{"compound": "rhenium diffusion in the Ir lattice", "method": "RPBE", "remark": "the same calculation in r2SCAN missed its lab check; not relaxed in its magnetic state", "energy of the pair of substitutional Re and a vacancy on Ir sites above the most stable state of Re there [eV]": 1.53}